Calculated properties

Formula & Symmetry & Theory & Remark & Formation enthalpy [eV per atom] & measured \\
\hline
NaInAs & C2/m, no. 12 & LDA & doubtful: it includes the strain energy of another functional's geometry & -0.3 & - \\
MgCrCo2B4 & Pmmm, no. 47 & r2SCAN & doubtful: it includes the strain energy of another functional's geometry & -0.2 & - \\
CdGeAs2 (cadmium germanium diarsenide) & P-4m2, no. 115 & PET-OMat-S (machine-learned potential) & - & 0.0 & CdGeAs2 (I-42d): formation enthalpy -64.8 kJ/mol, or -0.168 eV/atom \\
In5B3As5Sb3 & R3m, no. 160 & PET-OMAD-S (machine-learned potential) & - & 0.3 & - \\
HfTiZr4Ga4 & P4/m & PBEsol & - & -0.6 & - \\
Cd5HgSe4Te2 & P3m1, no. 156 & PET-OMat-S+D3(BJ) (machine-learned potential) & - & -0.4 & - \\
CrCu3 & Pmmn, no. 59 & TM & not the ground state; doubtful: it includes the strain energy of another functional's geometry & 0.2 & - \\
Be3HgS4 & P-43m & SevenNet-0 (machine-learned potential) & - & -0.7 & - \\
HfNbSe4 & P-3m1, no. 164 & HSE06 & doubtful: it includes the strain energy of another functional's geometry & -1.2 & - \\
CdZrN2 & P3m1, no. 156 & PBEsol & - & -0.8 & - \\
V3C & Pmmn & PET-OMAD-S (machine-learned potential) & - & -0.4 & - \\
BaCu3InS4 & Ama2, no. 40 & rSCAN & doubtful: it includes the strain energy of another functional's geometry & -0.9 & - \\
V2Cu3Ni3 & Pmmm, no. 47 & PET-OMat-S (machine-learned potential) & - & 0.1 & - \\
Bi2SbSe4 & Imma & r²SCAN+SOC & doubtful: it includes the strain energy of another functional's geometry & -0.2 & - \\
W3Ta2TiAl2 & Pm, no. 6 & AM05 & doubtful: it includes the strain energy of another functional's geometry & -0.1 & - \\
Pt2Ga & P63/mmc, no. 194 & LDA & - & -0.5 & - \\
CrIr2Ni9 & P4/mmm, no. 123 & HSE06 & doubtful & 0.0 & - \\
TiSeS4 & P2/m, no. 10 & r2SCAN & doubtful: it includes the strain energy of another functional's geometry & -0.6 & - \\
V3N & P6322 & WC & doubtful: it includes the strain energy of another functional's geometry & -0.9 & - \\
PuIn2 & Fd-3m & rMS-RPBEl & - & -0.3 & - \\
Al2SnN & P63/mmc & r2SCAN & - & -0.2 & - \\
Ag4Hg2SiGeSe4Te4 & C2 & MACE-MPA-0 (machine-learned potential) & - & -0.2 & - \\
WMo2CrC4 & Cm & r2SCAN & - & -0.1 & - \\
MnRh2Al & P4/mmm, no. 123 & r2SCAN & - & -0.8 & - \\